Q: What does r²SCAN give for Ba2YBiO6 (R-3)?
A: The static dielectric constant is 23.6.

Q: What does r²SCAN and r²SCAN+rVV10 give for MgAl2Te4 (I-4)?
A: The static dielectric constant is 8.5.

Task: estimate the r²SCAN result for Y2Ti2O5Se2 (I4/mmm).
Answer: static dielectric constant 43.2

Q: What does r²SCAN+U and HSE06 give for Na2MnF5 (P21/c)?
A: The static dielectric constant is 6.5.

Q: What does r²SCAN give for Na2Li2B2O5 (Cmcm)?
A: The static dielectric constant is 6.4.

Task: estimate the r²SCAN and r²SCAN+rVV10 result for BaAg2SiTe3Se (Cm).
Answer: static dielectric constant 12.2

Task: estimate the r²SCAN+U and HSE06 result for InGeMoO6 (P42nm).
Answer: static dielectric constant 31.1

Task: estimate the r²SCAN+U+rVV10 and HSE06 result for CsMnCl3 (Pm-3m).
Answer: static dielectric constant 9.0

Q: What does r²SCAN give for Ba2ZrSnO6 (Fm-3m)?
A: The static dielectric constant is 24.3.

Q: What does r²SCAN give for tetragonal LiBO2?
A: The static dielectric constant is 7.7.

Q: What does r²SCAN give for Ti(CO3)2 (P21/c)?
A: The static dielectric constant is 17.6.

Q: What does r²SCAN give for BiGaO3 (R3c)?
A: The static dielectric constant is 37.9.